DFT results

orthorhombic NbCo<sub>5</sub> (Cmmm, orthorhombic) was studied in DFT (r2SCAN), where its net moment equals 1.08 μB per atom.
In experiments on BeO (P63mc), the density is 3 g/cm³ (fiber). Within DFT (r2SCAN), hexagonal BeO (P6<sub>3</sub>/m, hexagonal) is found to have a lattice constant a of 6.389 Å, a lattice constant c of 2.746 Å, a density of 2.567 g/cm³ and a mean distance to the nearest neighbour of 1.580 Å.
Within PET-OMAD-S (machine-learned potential), cubic Ta<sub>3</sub>In (Pm-3n, cubic) is found to have a longitudinal speed of sound in a polycrystal of 3.833 km/s, a transverse speed of sound in a polycrystal of 1.541 km/s and an elastic Debye temperature of 197.8 K.
Sc2H2IBr3 (P3m1) was studied in HSE06+BSE, where its refractive index at 589 nm with excitons equals 2.618.
Within HISS, triclinic In<sub>5</sub>GaAsP<sub>3</sub>Sb<sub>2</sub> (P1, triclinic) is found to have a theoretical band gap of 0.99 eV.
Al5P4Sb (I-4m2) was studied in vdW-DF3-opt2, where its volume equals 22.2 Å³ per atom.
Within DFT (LDA), hexagonal MoN (P6<sub>3</sub>/mmc, hexagonal) (uniaxially strained by +1% along [0001]) is found to have a density of states within about 0.2 eV of the Fermi level of 0.377 states/eV per atom, an energy relative to the unstrained cell of 2.105 meV/atom and a uniaxial stress, positive in tension of 7.151 GPa.
orthorhombic ZrTiNi<sub>6</sub> (Cmmm, orthorhombic) was studied in HISS+SOC, where its theoretical band gap equals 0.00 eV.